Simulation summary

layer of atomic N on the Ru(10-11) surface, N coverage of 10.6 atoms/nm² by rev-vdW-DF2 (remark: this method missed its lab check on pure metals; metastable, as a structure with two adatoms bonded lies lower) → mean adsorption energy per N atom (N taken from gaseous NH3 minus 3/2 H2, negative if exothermic) 0.37 eV